DFT results

transition-state theory on optB88-vdW//r2SCAN+rVV10 gives the reaction HfCp(NMe2)3 → Hf(C5H5)(NMe2)2* + NMe2* (HfCp(NMe2)3 = (cyclopentadienyl)tris(dimethylamido)hafnium) at a full inhibitor layer of hexafluoroacetylacetone (enol) (bound by Hhfac → C5HO2F6* + ½ H2; 2.5 per nm²) on clean Ru(0001) (1.57 nm² supercell, gas pressure 10 Pa) (remark: not checked against measurements; from a constrained structure, not a true saddle; the final products' energy is unknown; the inhibitors move aside, over an unknown barrier; with estimated vibrations) a log10 of the net turnover frequency in s⁻¹ at 150 °C, neglecting competing reactions of -26.7, a log10 of the net turnover frequency in s⁻¹ at 250 °C, neglecting competing reactions of -23.0 and a log10 of the net turnover frequency in s⁻¹ at 350 °C, neglecting competing reactions of -20.4.
rev-vdW-DF2 gives the reaction Ti(N(CH3)2)(NH2)(Cp)* → Ti(N(CH3)2)(Cp)* + NH2* on N/Ti-terminated TiN(100) (remark: this method puts whole depositions too far uphill) a surface reaction energy ΔE, each adsorbate in its own cell of 1.15 eV.
r2SCAN on r2SCAN+rVV10 geometries gives one Kr atom in methyl-terminated OSG (SiCOH) with Me/Si ≈ 0.33 (Si30C10O55H30 cell) (remark: not checked against measurements; the glass is a bond-switching model) an insertion energy at the most favorable site (from the gas phase, negative when bound, median across 5 cells) of -0.05 eV.
PBEsol gives the band of the Si-H stretch of SiH bonded to three Si (one mode per cell) at the reacting site after the step N-H* + SiMe3(NMe2) → N-SiMe3* + HNMe2 on Si(100)-(2×1) with 0.5 ML NH2 and 0.5 ML H (one of each on every dimer, NH2 all on one side of the row) (1.2 nm² surface cell) (remark: not checked against measurements; the product may have lower forms; rough, from few k-points) an in-plane IR intensity per cell (x + y) of 38 km/mol.
HSE06-D3(BJ)//r2SCAN+rVV10 gives the etch step (*O)3SiH + HF(g) + HF(g) → (*O)2SiHF + *OH + HF(g) (HF breaking the Si-O back bond, with a second HF as the proton's relay) on α-cristobalite SiO2(101) with 4.9 Si-H per nm² (cell area 1.63 nm²) (remark: r2SCAN+rVV10 missed its lab check on barriers) a forward barrier from the adsorbed state of 0.96 eV, a barrier height relative to the separated reactants of 0.29 eV, an E(TS) − E(adsorbed products) of 0.49 eV and a maximum energy increase from any state to any later state along the reaction path, counting desorption of 0.96 eV.
non-spin-polarized r2SCAN+rVV10//rev-vdW-DF2 in VASP predicts that the reaction Al(CH3CH(CH2)CH3)* → Al* + CH3CH(CH2)CH3* on Al3Ti(110) (remark: the same calculation in rev-vdW-DF2 missed its lab check; these minima needn't be the lowest) has a forward barrier height from the neighboring reactant-side minimum to the saddle point of 1.170 eV and a transition-state energy relative to the local minimum just after it on the reaction path of 0.671 eV.
rev-vdW-DF2 gives AlCl3 adsorbed on bare Ir(111) (coverage 0.98 per nm², intact) (remark: the same calculation in r2SCAN+rVV10 missed its lab check; counts from the monomer, though the vapour can be largely dimers) an adsorption energy (negative if bound) of -1.95 eV.
PBEsol on rescaled r2SCAN geometries predicts that a free-standing 1.83 nm thick (001) film of TiAl (space group P4/mmm) (indices of the four-atom cell, 9 atomic layers, both faces Al-terminated, 300 K, current along [1-10]) (remark: not checked against measurements) has a ballistic-limit G/W (chemical potential shift Δμ = -0.2 eV) of 18.1 G₀/nm, a ballistic-limit G/W (chemical potential shift Δμ = -0.1 eV) of 18.2 G₀/nm, a ballistic-limit G/W (chemical potential shift Δμ = +0.1 eV) of 13.8 G₀/nm and a ballistic-limit G/W (chemical potential shift Δμ = +0.2 eV) of 12.2 G₀/nm.
DD-RSH-CAM gives an interstitial C atom (C_i) in Al7BN8 (space group Cm) (ordered phase of the alloy) a nearest-neighbour C–N distance, charge state +4 of 1.35 angstrom, a nearest-neighbour C–N distance, charge state +2 of 1.16 angstrom, a nearest-neighbour C–N distance, charge state 0 of 1.35 angstrom, a nearest-neighbour C–N distance, charge state -1 of 1.44 angstrom and a nearest-neighbour C–B distance, charge state -2 of 1.45 angstrom.
optB88-vdW//rev-vdW-DF2 predicts that RhCl(PF3)* dissociation into RhCl* and PF3* on N-precovered Rh(111) (6.0 N/nm²) (supercell area of 1.01 nm²) (remark: this method puts whole depositions too far uphill; the layer rearranges into a lower form than its reference; the layer has a lower arrangement that the search missed) has a surface reaction energy ΔE, each adsorbate in its own cell of -0.09 eV.
HSE06 on r2SCAN geometries predicts that an In atom (neighbours O at 2.02, 2.14, 2.16, 2.20 and 2.24 Å; nearest metal Zn at 2.99 Å; 2.41 Å from the defect) at an O vacancy (charge +1; the missing O was bonded to 4 In; nearest metals In at 2.2 Å, In at 2.3 Å, In at 2.4 Å, In at 2.5 Å and In at 3.2 Å) in amorphous In-Ga-Zn oxide (In:Ga:Zn = 4:2:3) (remark: not checked against measurements; a learned potential made the glass; it may ionize in a larger cell; this method's Ga and In couplings were 30 to 70% too small in two measured radicals; the isotropic part lacks core polarization; this form is never the stable one in HSE06) has an isotropic ¹¹⁵In HFCC of 608 MHz, a principal hyperfine parameter Aii of ¹¹⁵In (smallest in magnitude) of 590 MHz, a principal value of A(¹¹⁵In) with the second-largest magnitude of 590 MHz and a strongest principal hyperfine coupling to the indium-115 nucleus of 643 MHz.
HSE06 gives diffusion of interstitial Ti in sinoite (Si2N2O) (path: the lowest for long-range travel along one line, charge +2) (remark: a rival form or path lies close; the supercell may bias an open shell's anisotropy; not checked against measurements) a lowest eigenvalue of the saddle-point elastic dipole tensor relative to the orientation-averaged ground state (positive for lattice expansion) of 2.0 eV, a middle eigenvalue of ΔP = P_saddle − ⟨P_ground state⟩, with ⟨ ⟩ the average over orientations (positive for lattice expansion) of 2.8 eV and a maximum eigenvalue of the elastic dipole difference P_saddle − ⟨Pgs⟩, with ⟨ ⟩ the average over orientations (positive = expansive) of 11.0 eV.
r2SCAN+rVV10 gives (Mg, Ta)-codoped w-AlN with Mg on 25% and Ta on 12.5% of cation sites ((0001) film, +1% biaxial strain, one Al30Mg12Ta6N48 SQS) (remark: not checked against measurements) a longitudinal sound velocity v33^D of 7.73 km/s.
DLPNO-CCSD(T)/CBS//B3LYP-D4 plus ωB97M-V/SMD solvation with no outer waters and a literature proton hydration energy predicts that the dissociation of [Au(H2O)4]³⁺ into [Au(OH)(H2O)3]²⁺ and H⁺ in water (remark: the same calculation in ωB97M-V/SMD missed its lab check; the method's mean absolute error on like measurements is 4.4 log units) has a −log Ka at 25 °C of -20.4.
r2SCAN gives an N dangling bond with three Ga back bonds close to the interface of HfO2 on (0001) GaN (interface 2: N-face GaN(000-1)/HfO2, depth into GaN: 1.3 Å, Fermi level: GaN VBM, reference: H2 molecule) (remark: one site in one model; the defect moves or rebonds away from this site; not checked against measurements) a defect formation energy from the H-passivated site, charge state +1 of 1.47 eV.
r2SCAN with HSE06 band edges + a polaron self-interaction correction gives Na incorporated on the Al sublattice (Na_Al) in zinc-blende AlP a ZPL position for electron capture by a center of charge -1 of 0.82 eV, a relaxation energy for electron capture in charge state -1 of 0.35 eV, an average vibrational quantum for electron capture by a centre of charge -1 of 40 meV, a Huang–Rhys factor (lower bound) for electron capture in the -1 charge state of 8.7, a classical energy barrier to non-radiative electron capture by the defect in charge state -1 of 0.16 eV and an emission FWHM at 300 K for electron capture in charge state -1 of 0.35 eV.